DFT results

According to HISS, a neutral Ge<sub>Pt</sub> center in a sheet of Ge<sub>2</sub>PtS<sub>2</sub>Te<sub>2</sub> (35-atom cell) has a calculated widest gap near the Fermi level of 1.305 eV and a calculated gap between filled and empty levels of 1.305 eV.
At the vdW-DF3-opt1 level, HgAl2Te2Se2 (space group P1) (remark: doubtful: it includes the strain energy of another functional's geometry) shows an energy of formation of -0.51 eV per atom.
According to PBEsol, Ga<sub>2</sub>Zn<sub>2</sub>Au<sub>7</sub> (space group Imm2, no. 44) has a lowest optical phonon at the zone centre (negative if imaginary) of 21.83 cm⁻¹.
At the MACE-MPA-0 (machine-learned potential) level, a neutral V<sub>Pd</sub> center (site 2 of 4) in In<sub>2</sub>Pd<sub>9</sub>La (space group P4/mmm, no. 123) (24-atom cell, from the pure elements) shows a defect formation energy of 1.06 eV.